| compound | space group | case | theory | remark | result |
|---|---|---|---|---|---|
| Sb2Te3 | No. 166 | - | PBE+D3(BJ) | - | elastic constant C44 38.06 GPa; Poisson's ratio (Hill average) 0.239 |
| Mg2CdPb | Pmm2 | - | DFT (PBE) | - | lattice constant a 3.371 Å; lattice constant b 5.345 Å; lattice constant c 5.398 Å; density 6.287 g/cm³; mean distance to the nearest neighbour 3.136 Å; shortest distance from Cd to its first shell of neighbours 3.104 Å |
| MgBeSe2 | No. 166 | - | HSE06@PBE | - | calculated band gap 1.74 eV |
| MgAl2S2Se2 | No. 166 | -0.8% equibiaxial strain in (0001) | PBE+D3(BJ) | without LO-TO splitting | highest zone-center phonon 579 cm-1 |
| sulphotsumoite (Bi3Te2S) | - | -1.6% equibiaxial strain in (0001) | PBE+D3(BJ) | - | lowest optical phonon at the zone centre (negative if imaginary) 18.82 cm⁻¹ |
| TiTaSiGe | No. 47 | uniaxially strained by +1% along [100] | DFT (PBE) | - | longest distance from Ge to its first shell of neighbours 3.023 Å; mean transverse strain -0.343 % |
| ordered Si3.5Ge1.5C2 | No. 160 | -0.75% equibiaxial strain in (0001) | PET-MAD-S 1.6 (machine-learned potential) | - | volume 14.1 Å³/atom |
| Ti3Si3N8 | No. 146 | - | GLLB-SC | - | calculated smallest direct gap 3.164 eV |
| Co3Fe | No. 221 | - | BLYP | doubtful | mean Fermi velocity 3.147 10⁵ m/s |
| GeTiO4 | No. 149 | +1% equibiaxial strain in (0001) | SevenNet-l3i5 (machine-learned potential) | - | volume 22.7 Å³/atom |
| Ti2Ga | No. 194 | pressurized to 5 GPa | DFT (PBE) | - | density of states within about 0.2 eV of the Fermi level 1.065 states/eV per atom |
| ordered Mg0.25Zn0.75O | No. 156 | +2.4% equibiaxial strain in (0001) | DFT (PBE) | doubtful | static dielectric constant 9.8 |
| LiCaAgAl | No. 216 | - | DFT (PBEsol) | - | volume 19.3 Å³/atom |
| ordered Si0.5Sn0.5 | No. 186 | uniaxially strained by +1% along [1-100] | B3PW91 | - | calculated band gap 1.09 eV |
| C7Si5 | C2 | - | PET-MAD-S 1.6 (machine-learned potential) | - | volume 9.7 Å³/atom |
| Sr2FeTaO6 | No. 123 | uniaxially strained by +1.6% along [100] | DFT (PBEsol) | - | density of states within about 0.2 eV of the Fermi level 0.281 states/eV per atom; spin polarisation near the Fermi level -43.14 %; largest spin moment on one atom 3.024 μB |